Calculated properties

tetragonal Ta2Si [I4/mcm], freestanding [001]-oriented nanowire, 0.85 nm in diameter,, 18 atoms per repeat, as Ta12Si6; PBEsol on rescaled r2SCAN geometries (remark: not checked against measurements); excess energy over the bulk crystal (0 K) 1.560 eV/atom; excess energy per nominal surface area (0 K) 3.35 J/m²
H-decorated V_N near the interface between Al2SiO5 and GaN(0001), 0.8 Å into the GaN from interface 2, the N face, (000-1), of GaN against Al2SiO5; r2SCAN (remark: one site in one model; includes a wider rearrangement of the stack; its depth differs with its charge; not checked against measurements); binding energy (positive if bound) relative to interstitial H 5.1 Å into the GaN (Fermi level at the CBM of GaN) 2.36 eV
Mo3Si [Pm-3n], Y migration by the vacancy mechanism, on Mo's site, paired with a vacancy of Mo; optB86b-vdW on r2SCAN geometries (remark: the same calculation in r2SCAN missed its lab check); activation energy of diffusion at a fixed vacancy concentration 2.58 eV
isolated Ag adatom on Rh(111) under 1.5% biaxial tensile strain; PBEsol; distance to the nearest Rh atom (at the easiest hop's saddle) 2.61 Å; height above the clean surface's outermost atom (at the easiest hop's saddle) 2.18 Å; Bader charge (at the easiest hop's saddle) 0.12 e; magnitude of its Hirshfeld spin moment (at the easiest hop's saddle) 0.00 μB
amorphous In2O3 (a-In2O3), In atom (bonded to 5 O and 1 H; to 6 O without the defect; 2.40 Å from the defect) at interstitial H (charge -1; as H on metal; nearest metals In at 2.1 Å, In at 2.2 Å, In at 2.4 Å, In at 2.5 Å and In at 3.2 Å); LAK on r2SCAN geometries (remark: such values missed their lab check, which had only other elements; a learned potential made the glass; usually not the lowest form at this charge; includes a lasting rearrangement of the glass); quadrupole coupling C_Q of ¹¹⁵In 144 MHz
β-Ga2O3, complex formed by Zn at the Ga position and Ti at the Ga position, charge +1, spin 1/2, on the Ga site with 4 O at a mean 1.84 Å and the Ga site with 6 O at a mean 2.00 Å, about C1 symmetry, nucleus: Ga with 6 O at 1.93 to 2.07 Å, 2.04 Å from the atom with the most spin; HSE06 (remark: the isotropic part lacks core polarization); isotropic ⁶⁹Ga hyperfine coupling a -47.1 MHz; axial ⁶⁹Ga hyperfine coupling b (A∥ = a + 2b) -0.15 MHz
In-Ga-Zn oxide (amorphous, 5:1:6 metal atomic ratio), O atom (bonded to 3 In and 1 Ga; 3.51 Å from the defect) at an O vacancy with one H 3.3 Å away (charge -1; as H on metal; the missing O was bonded to 2 In and 2 Zn; the metals nearest to the vacant site are In at 1.6 Å, Zn at 1.8 Å, Zn at 2.0 Å, Zn at 2.3 Å and Zn at 3.6 Å); LAK on r2SCAN geometries (remark: such values missed their lab check; a learned potential made the glass; it may ionize in a larger cell; metals trap two of the electrons, and in HSE06 such forms are almost never as stable as charge +1); quadrupole coupling C_Q of ¹⁷O 2.00 MHz
ordered Hf0.5Zr0.5O2 [Pc], complex formed by Si at the Hf position and C at the O position, polar orthorhombic phase, Hf and Zr in alternate (001) planes, charge +1, spin 1/2, on the O site with 2 Hf and 1 Zr at a mean 2.11 Å, about C1 symmetry, nucleus: Zr with 7 O at 2.09 to 2.26 Å, 3.12 Å from the atom with the most spin; DD-PBE0 on HSE06 geometries (remark: the isotropic part is numerically unsure by about 3 MHz; the isotropic part lacks core polarization); isotropic ⁹¹Zr hyperfine coupling a -13.9 MHz
Ca-doped GaN (P63mc, 6.25% of Ga sites substituted, 2.7×10²¹ cm⁻³), periodic array of neutral dopants, at the undoped r2SCAN lattice, no spin-orbit coupling; r2SCAN (remark: not checked against measurements); band velocity relative to the undoped band's (corrected for the array's band folding, valence band, at the level that one hole per dopant would reach) 0.87; spectral weight kept by the unfolded band (valence band, at the level that one hole per dopant would reach) 61 %; share of the band on Ca (valence band, at the level that one hole per dopant would reach) 1.1 %; share of the band on the replaced atom before doping (valence band, at the level that one hole per dopant would reach) 1.5 %
amorphous In-Ga-Zn oxide (In:Ga:Zn = 2:3:1), O atom (neighbours Ga at 1.84 Å (which has 4 O), Ga at 1.87 Å (4 O), In at 2.17 Å (5 O); 2.86 Å from the defect) at an O vacancy (charge +2; the missing O was bonded to 2 Ga and 1 Zn; nearest metals Zn at 2.2 Å, In at 2.5 Å, Ga at 2.7 Å, Ga at 3.0 Å and Zn at 3.2 Å); HSE06 ΔSCF on r2SCAN geometries (remark: not checked against measurements; a learned potential made the glass; without the cell's charged background, about 0.2 eV higher per unit of positive charge); core-level O 1s binding-energy shift (relative to its element's mean in the defect-free film) 1.40 eV
transition state of the gas-phase protolysis Ni(dmap)2 + N2H4 → Ni(NH2NH)(dmap) + Hdmap, singlet path; Hdmap: 1-dimethylamino-2-propanol, dmap: 1-dimethylamino-2-propoxide; ωB97X-D3(BJ) (remark: spin-contaminated); magnitude of the imaginary frequency 729 cm-1; total Hirshfeld charge on the first reactant's atoms 0.04 e
reaction IrCp(CO)2* → Ir(cyclo[CCHCHCHCH])(CO)2* + H* on Ir(111) precovered with 3.7 NH per nm², 1.61 nm² cell; harmonic transition-state theory on RPBE//rev-vdW-DF2 (remark: the layer has a lower arrangement that the search missed; the layer rearranges into a higher form than its reference, and a lower one may exist; the search may have missed a lower arrangement of the layer; may be too fast, as any rise to the separated fragments isn't counted); log10 of the reaction probability per collision from the gas (300 °C, if the layer doesn't block it) -7.4
an SnS-type monolayer of SnSiSeTe (Si and Se above, Sn and Te below), in a form with no polar shift, on the polar form's lattice; r2SCAN (remark: not checked against measurements; the gap closes away from the polar form, so it's sensitive to the k-mesh); energy relative to the polar form 1052.34 meV per 4-atom cell
Sb on Zr's site in amorphous Ni50Zr50, mean over sites; r2SCAN (remark: not checked against measurements; a learned potential made the glass; only 2 sites gave a value; sites were chosen for an easy hop of the host's atom); binding energy to a neighbouring Zr vacancy (positive if they attract) 0.02 eV; barrier to hop into a neighbouring Zr vacancy 0.30 eV
cubic ordered Mg0.25Zn0.75Se [P-43m], Ta at the Mg position, an ordered alloy; G₀W₀@r2SCAN + r2SCAN relaxation energies (remark: spin-orbit coupling matters here, and is left out; less sure for a partly filled d or f shell; an unsure finite-size correction; the host's gap may be too narrow; not converged with the cell's size; not checked against measurements); transition level above valence band (+3/+2) 0.97 eV
B1 PbSe, B interstitial; HSE06 (remark: a lower state may be missing; spin-orbit coupling matters here, and is left out; this method missed its lab check); transition level above valence band (+3/+1) 0.66 eV; transition level below conduction band (+3/+1) 0.06 eV
clean MgO(100), ordered monolayer of the phosphonic acid C4H11O3P (R-PO(OH)2 → RPO3H* + H*, R = butyl, H* on a surface anion); r2SCAN+rVV10 on rev-vdW-DF2 geometries (remark: not checked against measurements; a small difference, which magnifies errors; at one density or more, protons moved, so the layer isn't quite the equation's product; at one density or more, the molecules pull a cation off the surface, and may etch it); reaction energy per added molecule (on going from 3.79 to 4.55 per nm², negative if favourable) -5.0 eV
rutile SnO2 [P42/mnm], Cl at the O position, charge +1; PBEsol (partly with r2SCAN force constants) + T-matrix (remark: not checked against measurements; the defect's scattering is probably a little low; a charged defect's resonance can depend on the cell's size); lowest resonant phonon-scattering frequency (sharp or broad, from the scattering phase shifts) 2.2 THz
tin at the coincidence-lattice interface of rhodium (111) with the nitrogen-terminated (111) face of TiN, substituting on the most open Rh site, one solute atom per 1.00 nm², matched at 16:13 surface cells, rotated by 13.9°, TiN strained by -0.4% and -0.4%; r2SCAN (remark: not checked against measurements; an idealized interface, with no sites tried inside the TiN); segregation energy from a substitutional site in bulk Rh (negative if bound) -0.15 eV
reaction SiH3CH3* → CH3* + SiH3* on Si-terminated NbSi2(10-12) precovered with 7.8 CH3 per nm², 1.53 nm² cell; optB88-vdW//rev-vdW-DF2 (remark: the same calculation in rev-vdW-DF2 missed its lab check on clean surfaces' barriers; the surface itself rearranges; the layer rearranges into a higher form than its reference, and a lower one may exist; the barrier may be far too high, as the path may not begin at the reactant's lowest pose; may include a further rebuilding of the surface; only an estimate, as no saddle converged); reverse activation barrier from the separately adsorbed products 1.18 eV
dissociative ionization of gas-phase GaCl2(NiPr2) by electron impact to give GaCl(NiPr2)⁺ + Cl + 2e⁻; r2SCAN-D4//ωB97X-D3(BJ) (remark: not checked against measurements); thermochemical threshold energy at 0 K 10.80 eV
monoclinic HfO2, complex formed by Ti at the Hf position and Si at the Hf position, charge -1, C1 symmetry; r2SCAN; mean distance from Si to 3 O neighbours (for the defect's Si) 1.651 Å; net spin moment 1 μB
Ni_n (n = 6) on bare rutile-phase TiO2(110), lowest form found, unreacted with the surface; r2SCAN+rVV10 (remark: this method missed its lab check; depends on the slab's thickness); binding energy per atom against isolated adatoms (positive if bound) 0.76 eV; energy to detach one atom as an isolated adatom 1.03 eV; energy per atom relative to the bulk metal 1.45 eV; binding energy per atom against free atoms (positive if bound) 3.40 eV; energy to split into adsorbed clusters of 4 and 2 atoms 1.64 eV; energy to split into adsorbed clusters of 3 and 3 atoms 1.67 eV
amorphous Ga-Zn oxide (Ga:Zn = 1:5), O atom (bonded to 1 Ga and 3 Zn at 1.89 to 2.17 Å), defect-free, quenched sample 7; r2SCAN (remark: such values missed their lab check; a learned potential made the glass); quadrupole coupling C_Q of ¹⁷O -2.55 MHz; field-gradient asymmetry η 0.78